Formula & Space group & Functional & Remark & Formation energy [eV atom⁻¹] \\
\hline
TaCo$_{2}$In & Fm$\bar{3}$m & LDA & doubtful & -0.17 \\